Calculated properties

| crystal | space group | case | functional | calculated HOMO-LUMO gap [eV] |
|---|---|---|---|---|
| trigonal Te | P3221 | neutral O interstitial, under +1% of biaxial strain in the (0001) plane, 27-atom cell | PBEsol+D3(BJ) | 0.047 |